Calculations on the Zn$_2$AsPO$_7$ (010) surface [No. 8] (Zn-terminated, with O beneath, from the bulk band edges) with HSE06 yield an E$_{vac}$ − E$_{VBM}$ of 7.9 eV.

Calculations on interstitial O in Ba$_4$Hf$_3$O$_{10}$ [No. 139] (at the allowed chemical potentials that minimize its formation energy) with r2SCAN with HSE06 band edges yield a defect formation energy E^f for a mid-gap Fermi level of 1.32 eV.